Computed values

Q: What does harmonic transition-state theory on RPBE//rev-vdW-DF2 give for the reaction AlH(CH3)2* → Al(CH3)2* + H* on Al-terminated θ-CuAl2(001) precovered with 1.1 iPr-amd per nm² (1.83 nm² cell, iPr-amd: N,N'-diisopropylacetamidinate)?
A: The log10 of the forward rate constant in s⁻¹ at 200 °C is 9.2, the log10 of the forward rate constant in s⁻¹ at 300 °C is 9.9, the log10 of the forward rate constant in s⁻¹ at 400 °C is 10.4, the log10 of the reverse rate coefficient in s⁻¹ per surface site at 300 °C, for unit coverages of the reacting species is 12.0 and the log10 of the reactive sticking coefficient at 300 °C, neglecting site blocking by the layer is -3.3.

Task: estimate the RPBE//rev-vdW-DF2 result for the reaction Si2Cl6* → 2 SiCl3* on Ni/Si-terminated NiSi(111) precovered with 1.9 Me-amd per nm² (1.54 nm² cell, Me-amd: N,N'-dimethylacetamidinate) (remark: the search may have missed a lower arrangement of the layer; only an estimate, as no saddle converged).
Answer: transition-state energy relative to the gas-phase reactant 1.85 eV

Task: estimate the HISS result for a near-interface Ga dangling bond (three N neighbours) with an extra O, SiO2 on polar-face GaN (0.7 Å into the GaN from interface 1, the Ga face, (0001), of GaN against SiO2) (remark: one site in one model; shallow levels aren't counted; a lower structure may be missing; the passivant also bonds to other atoms).
Answer: lowest-energy charge state with the Fermi level at the GaN valence band edge 1 e and stable charge state for the Fermi level at the GaN conduction band minimum -1 e

Task: estimate the DD-r2SCAN result for the P–Mg complex (PN–MgGa) in wurtzite gallium(III) nitride (in its lowest form at each charge) (remark: the pair may not be bound; not checked against measurements).
Answer: (−/0) level relative to the valence band maximum 1.32 eV, pressure derivative of the (0/-1) level position above the valence-band maximum 3 meV/GPa and pressure coefficient of the (0/-1) transition level relative to the conduction band, as depth below the CBM 34 meV/GPa